Computed values

crystal	system	theory	remark	adsorption energy E_ads (negative = exothermic) [eV]
(bis(trimethylsilyl)amido)diethylindium adsorbed on α-cristobalite SiO2(101) with 4.9 single silanols per nm²	adsorbed without dissociation, 0.61/nm²	r2SCAN+rVV10	this method missed its lab check	-1.19